Computed values

We ran r2SCAN+rVV10 on an F atom (bonded to 3 La of the surface) of reacted ClF3 (split into ClF2 (on La) and F (on La)) on hydroxyl-terminated hexagonal La₂O₃(0001) with a surface OH density of 10.0 nm⁻² (adsorbed at an areal density of 0.83/nm²) (remark: one of several forms of this termination; the surface is metastable, as it has a lower form; other products may be lower) and found that its shortest bond length F-La (to the surface) is 2.42 Å, its longest bond length F-La (to the surface) is 2.63 Å and its height above the adsorbate-free surface's top heavy atom is -0.8 Å.